Computed values

When a sheet of HfSe3 (P21/m) (3 layers) is calculated with r²SCAN+D3(BJ), the EA is 5.0 eV.
We ran HISS on the Tl2MnSiSe4(100) surface (I-42m) (11.9 Å slab) (remark: not the ground state) and found that its EA is 5.1 eV.